First-principles data

With r²SCAN on HSE06 geometries, we obtain for a chlorine–calcium defect pair (Cl_O–Ca_Ga) in β-gallium oxide (charge +2, spin 1, on the Ga site with 4 O at a mean 1.84 Å and the O site with 3 Ga at a mean 1.91 Å, about C1 symmetry, nucleus: Cl with 2 Ga at 2.36 Å and 1 Ca at 2.60 Å, part of the defect, 3.13 Å from the atom with the most spin) a ³⁵Cl nuclear quadrupole coupling constant e²qQ/h of 14.3 MHz and a Voronoi spin population of the atom of 0.009 electrons.
Calculations on a fluorine–chlorine defect pair (F_i–Cl_C) in 4H-silicon carbide (4H polytype, charge -1, spin 1/2, on the hexagonal site of C, about C1 symmetry, nucleus: Cl with 3 Si at 2.03 to 2.53 Å and 1 F at 2.20 Å, part of the defect, 2.53 Å from the atom with the most spin) with HSE06 hybrid DFT (remark: the sign means little, as η is near 1) yield a ³⁵Cl nuclear quadrupole coupling constant e²qQ/h of 15.0 MHz and a η of 0.99.